{"compound": "reconstructed SrO-terminated tetragonal SrTiO3(001) after hydroxylation, with bridging OH on two Sr and lattice OH, in which 5.0 OH per nm² have been replaced by Br", "system": "1.21 nm^2 surface supercell", "method": "r²SCAN+rVV10", "remark": "a rebuilt layer, which a real surface needn't reach", "E_VBM − E_vac for the upper half of the slab [eV]": -7.03, "CBM of the slab's upper half vs. vacuum [eV]": -4.48}